First-principles data

Crystal, Symmetry, System, Theory, Remark, E_form [eV]
ZrTiNO, No. 160, "neutral V_Ti, 28-atom supercell, referenced to the pure elements", DFT (LDA), doubtful: it includes the strain energy of another functional's geometry, 1.73
MgCd4ZnSe6, Pm, "neutral Se vacancy (site 2 of 6), 24-atom cell, from the pure elements", MACE-MPA-0+D3(BJ) (machine-learned potential), -, 2.57
TiMoCo₆, No. 187, "neutral V_Co (site 1 of 2), 24-atom supercell, referenced to the pure elements", DFT-r2SCAN, -, 1.93
MgCdZnO₃, No. 8, "neutral V_Mg, referenced to the elemental phases, 24 atoms per supercell, biaxial ε∥ = +1% in (112̄0)", DFT-PBEsol, -, 7.46
HfZrO4, Pc, "neutral Zr vacancy, 24-atom cell, from the pure elements", DFT (LDA), doubtful: it includes the strain energy of another functional's geometry, 16.97
TaMoS₄, No. 187, "neutral V_Mo, 24-atom supercell, referenced to the pure elements", optB86b-vdW, doubtful: it includes the strain energy of another functional's geometry, 6.66
GeSiO4, Pmmm, "neutral Ge-on-Si antisite (site 1 of 2), 36-atom cell, from the pure elements", DFT-PBEsol, doubtful, 2.99
ScGe₂SbTe₅, No. 156, "neutral V_Te (next to 3 Sb), 36-atom supercell, referenced to the pure elements", DFT-r2SCAN, doubtful: it includes the strain energy of another functional's geometry, 1.70
aluminum nitride (AlN), -, "neutral Al_N, Al-rich limit, 36-atom supercell", MACE-MPA-0 (machine-learned potential), -, 7.60
Cu₃Sn, No. 194, "neutral V_Cu, Cu-rich limit, 24-atom supercell", PET-OMat-S (machine-learned potential), -, 0.28
WMoP₂Cl₂, No. 156, "neutral Mo_W, referenced to the elemental phases, 24 atoms per supercell, biaxial ε∥ = +2.25% in (0001)", rev-vdW-DF2, doubtful: it includes the strain energy of another functional's geometry, -0.43
Mn₆FeCu, No. 200, "neutral V_Cu, 32-atom supercell, referenced to the pure elements", DFT-r2SCAN, doubtful: it includes the strain energy of another functional's geometry, 1.21
InAl3O6, R3, "neutral Li interstitial, 40-atom cell, from the pure elements", MACE-MPA-0 (machine-learned potential), -, 0.06
Nb₃CN₂, No. 187, "neutral Nᵢ, 24-atom supercell, referenced to the pure elements", PET-OMat-S (machine-learned potential), -, 2.51
VWN₂, No. 44, "neutral Vac_W, 32-atom supercell, referenced to the pure elements", optB86b-vdW, doubtful: it includes the strain energy of another functional's geometry, 0.29
Mo3Al8, C2/m, "neutral Mo vacancy (12-fold site), 33-atom cell, Al-rich", DFT-PBEsol, -, 0.84